Within SevenNet-l3i5 (machine-learned potential), BaAg₂Ge₃ (P6/mmm, No. 191) is found to have an average volume per atom of 22.9 Å³/atom.

Hf₂Zr₆ON (Fm-3m, No. 225) (+1% uniaxial strain along [110]) was studied in r²SCAN, where its average volume per atom equals 18.8 Å³/atom.